According to r²SCAN+rVV10, NaPuSn2Te4 (space group P2/m) has a formation energy of -0.77 eV/atom.